First-principles data

formula	system	method	remark	total energy relative to the ferroelectric orthorhombic (Pca2_1) film [meV per formula unit]
polar orthorhombic (Pca21) Hf0.5Zr0.5O2 with Ga on 6.25% of the cation sites and compensating vacancies on 1.56% of the O sites	clamped to the polar phase's (001) plane at +1% biaxial strain, in its own lowest orientation, one quasi-random Hf15Zr15Ga2O63 cell	DFT-r2SCAN	not checked against measurements	-4.9